Crystal & Symmetry & System & measured & Theory & Remark & Work function φ [eV] \\
\hline
W5Mo & Cmmm & (010) surface, 4.5 Å film & - & GGA-PBE & - & 4.57 \\
tetragonal palladium difluoride & - & (100) surface plane, film thickness 4.8 Å & - & GGA-PBEsol & - & 6.53 \\
Mn₃Pt & P6₃/mmc & (0001) surface plane, film thickness 4.0 Å & - & GGA-PBEsol & doubtful & 5.24 \\
rock-salt TiN & Fm-3m & (001) surface, 8.4 Å film & TiN (Fm-3m): work function 4.5 eV & GGA-PBEsol & - & 2.84 \\
δ′-niobium(III) nitride & P6₃/mmc & (101̄0) surface plane, film thickness 10.2 Å & NbN (phase not stated): work function 3.92 eV & LDA & - & 3.99 \\
IrS2 & Pa-3 & (001) surface, 5.7 Å film & - & GGA-PBE & - & 5.00 \\
InCu3O2 & P2 & (100) surface, 13.7 Å film & - & GGA-PBE & - & 3.98 \\
TiRu₂Al & P4/mmm & (110) surface plane, film thickness 4.3 Å & - & GGA-PBE & - & 4.62 \\
CoCu & P-6m2 & (11-20) surface, 7.4 Å film & - & GGA-PBEsol & - & 4.53 \\
Cr₂VAs₂I₂ & C2/m & (001) surface plane, film thickness 6.1 Å & - & GGA-PBEsol & - & 4.16 \\
PdNb₂Se₅S & - & isolated sheet & - & PW91 & doubtful & 5.26 \\
ScTaS₆ & Pm & isolated sheet, 1-layer-thick film & - & r²SCAN & doubtful & 4.39 \\
niobium hemicarbide & P3̄m1 & (101̄0) surface plane, film thickness 13.6 Å & - & GGA-PBE & - & 3.25 \\
V2CrFe & P4/mmm & (110) surface, 4.0 Å film & - & GGA-PBE & doubtful & 4.54 \\
TiSnS₄ & C2/m & isolated sheet, 2 monolayers & - & LDA & - & 6.35 \\
vanadium oxymonochloride & Pmmn & isolated sheet, 2 monolayers & - & LDA & - & 5.39 \\
ZrAlC₂ & P4/mmm & (110) surface plane, film thickness 4.6 Å & - & LDA & - & 4.44 \\
WP & P-6m2 & (11-20) surface, 6.4 Å film & - & GGA-PBEsol & - & 4.67 \\
chromium tetraboride & Pnnm & (010) surface plane, film thickness 5.4 Å & - & GGA-PBEsol & - & 5.86 \\
B20 nickel monosilicide & P2₁3 & (001) surface plane, film thickness 4.5 Å & NiSi (Pnma): work function 4.84 eV (approximate value) & GGA-PBEsol & - & 4.81 \\
NiSBr & Pmmn & isolated sheet, 1-layer-thick film & - & rev-vdW-DF2 & - & 5.62 \\
TiTaGe₂Si₂ & C2 & (100) surface plane, film thickness 4.3 Å & - & rev-vdW-DF2 & - & 4.57 \\
HfTa₂C₃ & I4/mmm & (001) surface plane, film thickness 13.5 Å & - & GGA-PBEsol & - & 3.72 \\
Mo₃Al & Immm & (010) surface plane, film thickness 4.4 Å & - & GGA-PBEsol & - & 4.81 \\
MoRuSi & F4̄3m & (110) surface plane, film thickness 10.2 Å & - & GGA-PBEsol & - & 4.46 \\
TaMoS₄ & - & Fe at the Mo position in a sheet, doped with 16.7% iron & - & GGA-PBEsol & doubtful & 5.86 \\
Ti2OS2 & P-6m2 & (11-20) surface, 6.7 Å film & - & GGA-PBEsol & - & 4.30 \\
Ti₂HfCN₂ & Imm2 & (010) surface plane, film thickness 8.7 Å & - & GGA-PBEsol & - & 3.07 \\
PtNiSi₂ & - & film, in (010) orientation,, ca. 12 Å thick, in the ordered crystal's own setting, outermost Pt sites occupied by Ir & - & GGA-PBE & - & 4.86 \\
LaCoO3 & R-3c & (11-20) surface, 10.8 Å film & - & GGA-PBEsol & - & 4.89 \\
GaAl & R-3m & (10-10) surface, 8.3 Å film & - & GGA-PBEsol & - & 4.15 \\
EuB6 & Pm-3m & (110) surface, 5.8 Å film & EuB6 (Pm-3m): work function 4.9 eV (probably apparent work function, thermionic emission) & GGA-PBEsol & - & 4.98 \\